We ran a photodiode's simulation (drift-diffusion, with HSE06's gap and AMSET on r2SCAN's bands) on Hg3HfTe2Cl6 [P21/c, no. 14] and found that its photodiode bandwidth is 0.37 GHz, its bandwidth-efficiency product is 0.37 GHz, its saturation current density is 46.4 A/cm² and its quantum efficiency at 266 nm is 100 %.
We ran a photodiode's simulation (drift-diffusion, with HSE06's gap and AMSET on r2SCAN's bands) on ZrSi2O6 [C2/c] (remark: for evenly absorbed light, since the calculation absorbs none) and found that its photodiode bandwidth is 0.35 GHz and its saturation current density is 85.3 A/cm².
When gamma-magnesium orthogermanate (wavelength: 193, thickness: 1200, diameter: 40, bias: 3, gap: HSE06, bands: semilocal, shift: 1) is calculated with a photodiode's simulation (drift-diffusion from r2SCAN and HSE06, with an input set by hand) (remark: with an input set by hand), the photodiode bandwidth is 21.25 GHz, the quantum efficiency at 193 nm is 100 %, the bandwidth-efficiency product is 21.21 GHz and the saturation current density is 3475.4 A/cm².
We ran a photodiode's simulation (drift-diffusion, with HSE06's gap and carriers and r2SCAN's spectrum) on stannite CuZn2InS4 [I-42m] (remark: for evenly absorbed light, since the calculation absorbs none) and found that its photodiode bandwidth is 4.83 GHz and its saturation current density is 795.4 A/cm².